| Crystal | Symmetry | System | Method | Result | observed |
|---|---|---|---|---|---|
| Bi3InS6 | Cm | Sb substituting for Bi (site 3 of 3), 1 in 9 | DD-RSH-CAM | calculated maximum gap around the Fermi energy 1.423 eV; calculated HOMO-LUMO gap 1.423 eV | - |
| Zn8BS9 | Cm | middle pair | HSE06 hybrid DFT | calculated maximum gap around the Fermi energy 3.254 eV; calculated HOMO-LUMO gap 0.000 eV | - |
| 2H-aluminium nitride | - | Cl substituting for N (ClN), substituted fraction x = 1/36 | HSE06 hybrid DFT | calculated maximum gap around the Fermi energy 5.087 eV | undoped AlN (2H, P63mc): band gap 6.2 eV (300 K) |
| monoclinic In2GaP2As | Cm, No. 8 | neutral In antisite on the Ga site (InGa) (next to 3 As and 1 P), 36-site supercell | B3PW91 | calculated maximum gap around the Fermi energy 1.583 eV; calculated HOMO-LUMO gap 1.583 eV | - |
| orthorhombic perovskite strontium zirconium trioxide | Pnma, No. 62 | Rb substituting for Sr (RbSr), substituted fraction x = 1/8 | r2SCAN meta-GGA | calculated maximum gap around the Fermi energy 4.262 eV; calculated HOMO-LUMO gap 0.000 eV | - |
| tetragonal K2Na2SeTe | P4mm, No. 99 | - | DD-RSH-CAM+SOC | calculated maximum gap around the Fermi energy 3.377 eV; calculated HOMO-LUMO gap 3.377 eV | - |
| orthorhombic CaGe2O5 | - | P substituting for O (PO) (site 4 of 4), substituted fraction x = 1/20 | HSE06 hybrid DFT | calculated maximum gap around the Fermi energy 1.784 eV; calculated HOMO-LUMO gap 1.784 eV; M_tot per cell 1 Bohr magnetons; largest on-site spin moment 0.428 Bohr magnetons | - |
| rhombohedral Li2CaPbCl6 | R3, No. 146 | Na substituting for Li (NaLi) (site 2 of 2), substituted fraction x = 1/8 | r²SCAN+rVV10 | calculated maximum gap around the Fermi energy 4.415 eV; calculated HOMO-LUMO gap 4.415 eV | - |
| orthorhombic Ga3AlAsSb3 | Pmm2, No. 25 | Pb substituting for Ga (PbGa) (next to 4 Sb), substituted fraction x = 1/12 | HSE06 hybrid DFT | calculated maximum gap around the Fermi energy 0.521 eV; calculated HOMO-LUMO gap 0.000 eV | - |
| orthorhombic silicon(IV) oxide | Ibam, No. 72 | Ga substituting for Si (GaSi) (site 1 of 2), substituted fraction x = 1/18 | r²SCAN+rVV10 | calculated maximum gap around the Fermi energy 5.916 eV; calculated HOMO-LUMO gap 0.040 eV | undoped SiO2 (quartz, P3121): band gap 9.0 eV (approximate) |
| tetragonal Mg25Mn2Se27 | I-4m2, No. 119 | dopant pair: middle | HISS | calculated maximum gap around the Fermi energy 3.820 eV; calculated HOMO-LUMO gap 3.820 eV; M_tot per cell 10 Bohr magnetons; largest on-site spin moment 4.598 Bohr magnetons | - |
| rhombohedral La2MnNiO6 | - | Mg substituting for Ni (MgNi), substituted fraction x = 1/4 | r2SCAN meta-GGA | calculated maximum gap around the Fermi energy 1.629 eV; calculated HOMO-LUMO gap 1.629 eV | undoped La2MnNiO6 (phase not stated): band gap 1.08 eV (direct) |